DFT results

crystal  symmetry  case  theory  remark  surface energy [J/m²]  expt.
Cd₃Zn₂TeSe₄(152) surface  Imm2  -  r²SCAN+rVV10  -  0.4  -
Sr₂MgH₆(0001) surface  P-3m1  -  r2SCAN  -  0.5  -
Ti₃Ru₄Si(0001) surface  R-3m  -  r2SCAN  -  3.0  -
Sr7CaCu16Si8Se32  P1  (1-11) surface  r2SCAN  -  0.2  -
Cu2Ga2Te3Se  C2  (101) surface  r²SCAN+rVV10  -  0.5  -
bridgmanite (magnesium metasilicate)  Pnma  (140) slab  r2SCAN  -  1.2  -
MnAlCl6  C2  (130) surface  r²SCAN+rVV10  -  0.3  -
copper(II) iodate(10-1) surface  P2₁  -  r²SCAN+U+rVV10  -  0.5  -
Pb₁₆Zr₁₂Ti₃OsO₄₈(110) surface  P1  -  r2SCAN  perhaps lowered by a distortion  1.1  -
Ta₁₁Al₄(011) surface  P2/m  -  r2SCAN  -  2.6  -
α-BaCu₂Se₂(111) surface  -  -  r2SCAN  -  0.5  -
BiInS₃(10-1) surface  P2₁/m  -  r²SCAN+rVV10  -  0.4  -
Ba₆Au₃Sb(011) surface  Amm2  -  r2SCAN  -  0.4  -
HfRe₂(20-21) surface  P6₃/mmc  -  r2SCAN  -  3.2  -
Hg₂CdTe₂S(010) surface  Cmc2₁  -  r2SCAN  -  0.2  -
Sc₆IrAg₅(001) surface  Cmmm  -  r2SCAN  -  1.3  -
Li₃Ga₂(10-11) surface  R-3m  -  r2SCAN  -  0.8  -
Ni₃Sn(10-10) surface  P6₃/mmc  treated as non-magnetic  r2SCAN  -  1.5  -
Cu4SiP8  I41/a  (231) surface  r²SCAN+rVV10  -  1.1  -
Lu₂NiIn₂Sn₄(151) surface  Cmmm  treated as non-magnetic  r2SCAN  -  0.9  -
Ba₃In₂WO₉(01-11) surface  P-3m1  -  r2SCAN  -  1.1  -
Hg2I3Br  Cm  (203) surface  r²SCAN+rVV10  -  0.2  -
ZnSe  P63mc  (11-23) surface  r²SCAN+rVV10  perhaps lowered by a distortion  0.7  ZnSe (F-43m): surface energy 0.6 J/m² ((110) face, fracture energy, fracture experiments)
Ag₇ZnCr₈Hf₈S₃₂(001) surface  Fmm2  -  r2SCAN  -  0.6  -
HfPd  Cmcm  (110) surface  r2SCAN  -  1.9  -
ZnIn2SnO6  R3  (10-17) surface  r²SCAN+rVV10  may be polar  1.6  -
RbSrNb₂O₆(102) surface  P4/mmm  -  r²SCAN+rVV10  -  1.4  -
Ta₂Mo(110) surface  I4/mmm  -  r2SCAN  -  2.7  -
PbPt₂O₆(0001) surface  P-31m  -  r2SCAN  -  0.6  -
YNi₆Ge₄(02-21) surface  R-3m  -  r2SCAN  -  1.2  -
ZrVCo(211) surface  Amm2  -  r2SCAN  -  2.4  -
PtIn₃₂As₇P₂₄(011) surface  Cmm2  -  r²SCAN+rVV10  -  1.0  -